DFT results

AuSbO2 (R-3m, No. 166) ((0001) in-plane biaxial strain of -2%) was studied in hybrid DFT (HSE06), where its calculated band gap equals 0.8 eV.
InRuCaBaO6 (F-43m, No. 216) (with the lattice vectors of BaCaRuAlO6) was studied in rVV10, where its largest spin moment on one atom equals 1.934 μB.
Within PET-MAD-S 1.6 (machine-learned potential), Zn4Sn2SSe5 (Cm, No. 8) is found to have a bulk modulus of 41 GPa.
PtSn2TaS8 (P2/m, No. 10) ((001) in-plane biaxial strain of -1%) was studied in DFT (LDA) (remark: doubtful: the average over energy may be far from the value at the Fermi level itself, and can even change the other way), where its density of states within about 0.4 eV of the Fermi level equals 0.238 states/eV per atom.
Within r2SCAN+D3(BJ), C10H8As3O6V (C2, No. 5) is found to have a mean electron mass of 1.04 electron masses.
γ-TeO2 (+2% [001] uniaxial strain) was studied in DFT (r2SCAN), where its mean electron mass equals 0.67 electron masses.
Within hybrid DFT (HSE06), Zn3Hg4MgSe8 (P3m1, No. 156) (with the lattice vectors of MgHg4Zn3S8) is found to have a calculated band gap of 1.2 eV.
Within hybrid DFT (HSE06), Mg4SSe2Te (C222, No. 21) (C222 ordering) is found to have a volume of 27 Å³ per atom.
In the lab, InCuTe2 (I-42d) shows a formation enthalpy of -107.1 kJ/mol, or -0.2775 eV/atom. Within PET-OMAD-S (machine-learned potential), InCuTe2 (Pmn2_1, No. 31) is found to have an energy of formation of -0.2 eV per atom.
Within DFT (r2SCAN), GaAlNSb (Cm) (Cm order with 50% unlike pairs) is found to have an energy of formation of -0.3 eV per atom.
Sc3InN4 (Imm2, No. 44) (with the lattice vectors of GaSc3N4) was studied in DFT (PBEsol), where its hole mass (harmonic mean over directions) equals 0.517 m_e, its shear modulus (Hill average) equals 51.14 GPa, its Young's modulus (Hill average) equals 142.0 GPa, its Poisson's ratio (Hill average) equals 0.388 and its longitudinal speed of sound in a polycrystal equals 7.487 km/s.
Within MACE-MPA-0 (machine-learned potential), IrPt3Ge4 (C2/m, No. 12) is found to have a bulk modulus of 139 GPa.
CoPtSi (P63/mmc) was studied in SevenNet-l3i5 (machine-learned potential), where its elastic constant C44 equals 60.52 GPa, its Poisson's ratio (Hill average) equals 0.407, its longitudinal speed of sound in a polycrystal equals 5.289 km/s, its transverse speed of sound in a polycrystal equals 2.094 km/s and its elastic Debye temperature equals 303.3 K.
Within hybrid DFT (HSE06), Hg2Cd2MgTe5 (I-4m2, No. 119) (+2% [001] uniaxial strain) is found to have a calculated smallest direct gap of 0.960 eV, an energy relative to the unstrained cell of 1.155 meV/atom and a uniaxial stress, positive in tension of 0.526 GPa.
Cd5HgS5Te (P3m1) (at 4 GPa) was studied in DFT (r2SCAN) (remark: doubtful: the gap is so narrow that the bands may be crossed or inverted), where its calculated band gap equals 0.0 eV.
SeO3 (Cmcm, No. 63) (under 1 GPa) was studied in rev-vdW-DF2, where its mean electron mass equals 0.59 electron masses.
Within EAM (force field), Ag3Ni4 (I4/mmm, No. 139) is found to have a volume of 14 Å³ per atom.
Within r2SCAN+D3(BJ)-ATM, CH7P7O4 (Pc, No. 7) ((100) in-plane biaxial strain of +2%) is found to have a mean electron mass of 2.43 electron masses.
AlPdMg2 (P6_3/mmc, No. 194) was studied in HISS, where its volume equals 18 Å³ per atom.
Within hybrid DFT (HSE06), Cu2GeO3 (Cm, No. 8) (remark: doubtful) is found to have a calculated smallest direct gap of 0.480 eV.
Within DFT (r2SCAN), AlMn3Ti2 (Cmmm, No. 65) (remark: doubtful) is found to have a calculated band gap of 0.0 eV.
Within DFT (LDA), TiOCl (Pmmn, No. 59) (-2.25% [010] uniaxial strain) (remark: doubtful: the average over energy may be far from the value at the Fermi level itself, and can even change the other way) is found to have a density of states within about 0.2 eV of the Fermi level of 0.515 states/eV per atom.
Within DFT (PBEsol), VCu (Pm-3m) (on the lattice of VRu) is found to have a density of states within about 0.2 eV of the Fermi level of 1.136 states/eV per atom, a mean Fermi velocity of 2.024 10⁵ m/s, an elastic constant C11 of 136.5 GPa, an elastic constant C12 of 153.3 GPa and an elastic constant C44 of 77.94 GPa.
Hg5S3Se2 (Cm, No. 8) (+1.6% [010] uniaxial strain) was studied in PET-OMAD-S (machine-learned potential), where its energy relative to the unstrained cell equals 0.893 meV/atom and its uniaxial stress, positive in tension equals 0.670 GPa.